Simulation summary

[PBEsol] Co4Pd (Immm): magnetic moment per atom = 1.44 μ_B/atom
[PET-OMat-S (machine-learned potential)] TaNbGa6 (P4/mmm): frequency of the lowest Γ-point optical mode (negative values denote imaginary frequencies) = 83.06 cm-1
[PET-MAD-S 1.6 (machine-learned potential)] Hf3MoN4 (Pmn21): volume per atom = 11.3 Å3/atom
[PBEsol] In2GaP3 (I-4m2), -1% biaxial strain in the (110) plane: ε_zz (z normal to the (110) plane) = 1.044 %
[PBE+D4] In3GaAsSb3 (Pmm2): calculated VBM–CBM gap = 0.00 eV
[SCAN] trichromium silicide (Pm-3n), +2% biaxial strain in the (110) plane: near-Fermi-level density of states (DOS, window half-width ≈ 0.2 eV) = 0.671 states/eV per atom
[RPBE] Zn2SSe (P3m1): frequency of the lowest Γ-point optical mode (negative values denote imaginary frequencies) = 63.89 cm-1
[PBEsol] HgS (P63mc), started as P63mc (form 1): E_f = -0.17 eV/atom [experimental value: HgS (α (cinnabar), P3121): formation enthalpy = -58.2 kJ/mol (298 K)]
[PBE] Ga4Al4NP7 (Cm): volume per atom = 19.5 Å3/atom
[HSE06] hafnium(IV) silicate (P-6m2): calculated VBM–CBM gap = 6.32 eV [experimental value: HfSiO4 (amorphous): band gap = 6.0 eV]
[PBEsol] NbMoO5 (Amm2), -0.5% uniaxial strain along [001]: magnetic moment per atom = 0.08 μ_B/atom
[r²SCAN] Hf2TiMoSi4 (Pm), +2% biaxial strain in the (001) plane: volume per atom = 16.0 Å3/atom